Nb2P3 (space group P-6m2) by mBEEF -> D(E) averaged from about 0.2 eV below to about 0.2 eV above EF 0.724 states/eV per atom
HfZrAg (space group I4mm) by WC -> D(E) averaged from about 0.2 eV below to about 0.2 eV above EF 0.522 states/eV per atom, mean carrier speed at the Fermi energy 4.288 10⁵ m/s